Computed values

Zr2WSi2 (P4/mbm) / r²SCAN / N(E) within ~0.2 eV of EF 0.308 states/eV per atom
delafossite PdCoO2 (R-3m) / N12 / N(E) within ~0.2 eV of EF 0.194 states/eV per atom / Fermi-surface average of vF 4.407 10⁵ m/s
Ir2Pt2Cu3 (C2/m) / HSEsol / N(E) within ~0.2 eV of EF 0.605 states/eV per atom
HoNi3B2 (P6/mmm) / HISS (remark: not the ground state; doubtful) / N(E) within ~0.2 eV of EF 0.264 states/eV per atom
Pt2PbSi2 (P63/mmc) / HSE06 / N(E) within ~0.2 eV of EF 0.272 states/eV per atom
HfMn2P2 (I4/mmm) / optB88-vdW / N(E) within ~0.2 eV of EF 0.703 states/eV per atom
BaAgAlGa2 (Imm2) / rMS-RPBEl / N(E) within ~0.2 eV of EF 0.400 states/eV per atom
MgLa2CoCu (P4/mmm) / r²SCAN / N(E) within ~0.2 eV of EF 0.615 states/eV per atom
Au5In2Sn (I4/mmm) / r²SCAN (remark: doubtful) / N(E) within ~0.2 eV of EF 0.290 states/eV per atom
CoPt6Sn (P4/mmm), biaxial ε∥ = +2%, (001) plane / N12 / N(E) within ~0.2 eV of EF 1.155 states/eV per atom / spin polarization near the Fermi level -32.79 % / maximum local spin moment 1.998 μ_B / E(ε) − E(0) 7.460 meV/atom / mean in-plane stress σ∥ (positive = tensile) 3.684 GPa
K2CuTlF6 (Fm-3m) / r²SCAN / N(E) within ~0.2 eV of EF 0.319 states/eV per atom / spin polarization near the Fermi level -68.70 % / maximum local spin moment 0.485 μ_B
WRe2S4Se2 (P-6m2) / rev-vdW-DF2 / N(E) within ~0.2 eV of EF 0.657 states/eV per atom